DFT results

With DFT-r2SCAN, we obtain for Na2LiNp3S6 (sodium lithium neptunium sulfide) (C2/m) a largest on-site spin moment (sphere-integrated) of 3.66 Bohr magnetons.